bare Ru(0001) slab, surface Ru atom (bonded to 9 Ru, and to Ti of the adsorbate; level with the adsorbate-free surface's top heavy atom) beside intact adsorbed TiF4, coverage 0.99 per nm²
functional: RPBE ΔSCF on r2SCAN+rVV10 geometries
remark: its lab check passed, but had no case like this
core-level Ru 3d5/2 binding energy (from the Fermi level, calibrated to one measured line): 279.53 eV
core-level Ru 3d5/2 binding-energy shift (relative to the substrate's own line): -0.47 eV